compound	method	remark	result
CdS0.5625Te0.4375/Cd0.75Mg0.25Se on ZnTe(001)	HSE06+SOC	-	conduction band offset E_c(Cd0.75Mg0.25Se) − E_c(CdS0.5625Te0.4375) 0.0263 eV; valence band offset E_v(CdS0.5625Te0.4375) − E_v(Cd0.75Mg0.25Se) 0.524 eV; calculated energy gap of CdS0.5625Te0.4375 1.29 eV; calculated energy gap of Cd0.75Mg0.25Se 1.84 eV
Fm-3m Co(110) on R-3m B6P(10-11)	r2SCAN+rVV10 with HSE06 band edges	this method failed a lab check: a barrier's change between two metals on one substrate	barrier height Φ_Bn 1.26 eV; barrier height Φ_Bp 1.94 eV
P-3m1 MgBr2(0001) on Pa-3 MgSe2(100)	r2SCAN+rVV10 with HSE06 band edges	-	valence band offset E_v(MgBr2) − E_v(MgSe2) -2.00 eV; conduction band offset E_c(MgBr2) − E_c(MgSe2) 0.794 eV
Fm-3m Au(111) on P2/c ScTaO4(010)	r2SCAN+rVV10	this method failed a lab check: work of separation	work of separation (WoS) 0.661 J/m²